HSE06 run on Al5NAs4 (Cm), (010) surface, 5.8 Å film finished: surface energy = 0.77 J/m2
MACE-MPA-0 (machine-learned potential) run on TaRh2Ni (I4/mmm), (100) surface, 3.9 Å film finished: surface energy = 2.25 J/m2
optB86b-vdW run on Ti₂V₂Mn (I4/mmm), (110) surface plane, 8.5 Å thick (remark: doubtful: it includes the strain energy of another functional's geometry) finished: surface energy = 2.56 J/m2
HISS run on ordered In₀.₂Ga₀.₄Al₀.₄P (Cm), (010) surface plane, 3.9 Å thick (remark: doubtful: it includes the strain energy of another functional's geometry) finished: surface energy = 0.74 J/m2